Calculations on the (10-10) facet of Al₃RuTa₂ (P6₃/mmc) (film thickness 8.8 Å) with HSEsol+SOC (remark: doubtful: it includes the strain energy of another functional's geometry) yield a surface energy per unit area of 2.09 J/m2.
With HSE06, we obtain for the (110) facet of rutile vanadium dioxide (film thickness 9.6 Å) (remark: doubtful: it includes the strain energy of another functional's geometry) a surface energy per unit area of 0.30 J/m2.
Calculations on the (010) facet of Co₂Mn (Cmcm) (film thickness 12.7 Å) with mBEEF (remark: doubtful: it includes the strain energy of another functional's geometry) yield a surface energy per unit area of 1.97 J/m2.
Calculations on the (11-20) surface of KMnSbI6 (P312) (11.3 Å film) with HSE06 yield a surface energy per unit area of 0.10 J/m2.
Calculations on the (100) facet of Rh₂CaGeP (I4mm) (film thickness 4.0 Å) with rVV10 (remark: doubtful: it includes the strain energy of another functional's geometry) yield a surface energy per unit area of 1.36 J/m2.
Calculations on the (11-20) facet of Zn₂AgBa (R3m) (film thickness 4.5 Å) with PET-OMAD-S (machine-learned potential) yield a surface energy per unit area of 0.65 J/m2.
With AM05, we obtain for the (010) facet of RbC (Pnma) (film thickness 7.0 Å) (remark: doubtful: it includes the strain energy of another functional's geometry) a surface energy per unit area of 0.31 J/m2.
With PBEsol, we obtain for the (010) surface of La4RuIr (Cmmm) (14.2 Å film) a surface energy per unit area of 0.76 J/m2.
Calculations on the (100) surface of V7Pt (I4/mmm) (10.5 Å film) with r²SCAN+SOC (remark: doubtful: it includes the strain energy of another functional's geometry) yield a surface energy per unit area of 2.82 J/m2.
With LDA, we obtain for the (11-20) surface of B2PSb (R3m) (5.2 Å film) (remark: doubtful: it includes the strain energy of another functional's geometry) a surface energy per unit area of 1.51 J/m2.
Calculations on the (100) facet of Ni₂Ti₆N (C2/m) (film thickness 15.1 Å) with HSE06 (remark: doubtful: it includes the strain energy of another functional's geometry) yield a surface energy per unit area of 2.49 J/m2.
Calculations on the (11-20) facet of AlB₃P₂As₂ (P3m1) (film thickness 5.1 Å) with r2SCAN yield a surface energy per unit area of 0.84 J/m2.